Simulation summary

According to r2SCAN, TiCoAl (Pnma, No. 62) has a volume of 13.7 Å³ per atom.
According to r2SCAN, SrPt2In3 (Cmcm, No. 63) has a states at the Fermi level of 0.36 per eV per atom.
According to r2SCAN, Pd2InS3 (P-3m1, No. 164) has a quadrupole coupling size (S) of 4.51 MHz and a highest NQR line (S) of 2.55 MHz.
At the r2SCAN level, Ba3Mg8Ag3 (Immm) shows a states at the Fermi level of 0.53 per eV per atom.